Computed values

r2SCAN+rVV10 with HSE06 band edges predicts that the ZrO2(101) (tetragonal zirconia type)/Cd(0001) interface has an electron Schottky barrier of 1.14 eV.